DFT results

CoCuAl (F-43m), +1.5% biaxial strain in the (111) plane by GGA-PBEsol → DOS within ~0.2 eV of E_F 1.045 states/eV per atom, mean Fermi speed 2.534 10⁵ m/s, spin polarization near E_F -42.87 %, max. atomic spin moment m_s 0.699 μ_B
MnCoNi6 (R-3m) by r²SCAN → DOS within ~0.2 eV of E_F 1.074 states/eV per atom, spin polarization near E_F -73.22 %, max. atomic spin moment m_s 3.475 μ_B
WRe (Cmmm, No. 65), (100) in-plane biaxial strain of +1% by SevenNet-l3i5 (machine-learned potential) (remark: without LO-TO splitting) → highest optical phonon frequency at Γ 214 cm^-1
B2 YZn, (111) in-plane biaxial strain of -2% by GGA-PBEsol → DOS within ~0.2 eV of E_F 1.143 states/eV per atom, mean Fermi speed 2.849 10⁵ m/s, energy difference ΔE with respect to the unstrained lattice 8.063 meV per atom, average of the two in-plane principal stresses (tension taken as positive) -2.933 GPa